K2EuNb6Cl18 in R-3, rhombohedral
functional: r2SCAN
magnetic moment: 0.26 μB/atom

K2Pa(PO4)2 in P-3, trigonal
functional: r2SCAN
magnetic moment: 0.08 μB/atom

NiRuIr4 in Pmmm, orthorhombic
functional: r2SCAN
magnetic moment: 0.00 μB/atom

VPd2Pt4 in C2/m, monoclinic
functional: r2SCAN
magnetic moment: 0.15 μB/atom

Y3CoC4 in Immm
functional: r2SCAN
magnetic moment: 0.00 μB/atom

K3LiIrO4 in C2/c
functional: r2SCAN
magnetic moment: 0.00 μB/atom

K2EuSiSe5 in P21/c
functional: r2SCAN+rVV10
magnetic moment: 0.78 μB/atom

CsUPuO6 in Imma, orthorhombic
functional: r2SCAN
magnetic moment: 0.33 μB/atom

BaZr2Bi2 in I4/mmm, tetragonal
functional: r2SCAN+rVV10
magnetic moment: 0.00 μB/atom

Co3Ni2Pt4 in C2/m, monoclinic
functional: r2SCAN
magnetic moment: 1.03 μB/atom

Rb2PbPuSe4 in P2/m, monoclinic
functional: r2SCAN+rVV10
magnetic moment: 0.00 μB/atom

V6MnRu5 in Immm, orthorhombic
functional: r2SCAN
magnetic moment: 0.31 μB/atom